| Crystal | System | Functional | Remark | Log10 of the Eyring rate per bond in s⁻¹ (25 °C, 1 mol/L of etchant) |
|---|---|---|---|---|
| oxidation of the Ga–As bond in the GaAs cluster model Ga(OH)₂(H₂O)-AsH₂ by H₂O₂ in aqueous solution | extra explicit H2O: 3, etchant: 1 mol/L, reaction type: multistep oxidation | PBE0-D3(BJ)/SMD//B3LYP-D4 | this method missed its lab check; B3LYP-D4 and ωB97M-V disagree, so the saddle may be misplaced; the metal has fewer neighbors than in many solids, so may react far more easily than its film; the metal may hold too few waters; ωB97M-V's barriers on metals are below measured ones | -5.2 |